## Ag self-diffusion in bulk fcc Ag
r²SCAN results
remark: this method missed its lab check
migration barrier of the Ag vacancy: 0.61 eV
migration barrier of the Ag self-interstitial: 0.07 eV